First-principles data

hexagonal CuNiSr2Sb2 [P-6m2], (0001) plane strained biaxially by -1.2%; DFT-r2SCAN (remark: without LO-TO splitting); highest-frequency Γ mode without LO–TO splitting: 224 cm-1